Within r2SCAN+U, Mn₂Sb₂O₇ [Fd3̄m] is found to have a Sb quadrupolar coupling constant C_Q (absolute value) of 6.51 MHz and a max. NQR freq. (Sb) of 1.95 MHz. Within r²SCAN, KBiCd2F8 [Pmmm] is found to have a Bi quadrupolar coupling constant C_Q (absolute value) of 160 MHz, a max. NQR freq. (Bi) of 26.6 MHz, an electric field gradient V_zz at Cd of -2.91 ×10²¹ V/m² and a Cd quadrupolar asymmetry parameter η_Q of 0.60.